Simulation summary

When TlGaSeTe [P-3m1] is calculated with PBE+D3(BJ), the computed VBM–CBM gap is 0.00 eV. When the (11-20) face of NaCrSSe [R3m] (film thickness 5.5 Å) is calculated with LDA, the computed VBM–CBM gap is 0.00 eV. We ran HSE06+D3(BJ) on the (110) face of cubic KBH4 [F-43m] (film thickness 9.5 Å) and found that its computed VBM–CBM gap is 6.43 eV. When a thin (100)-oriented layer of TiNiSi2 (film thickness ~8 Å, plane indexed on the ordered lattice, Nb replacing the outermost Ti atoms) is calculated with r2SCAN, the computed VBM–CBM gap is 0.00 eV.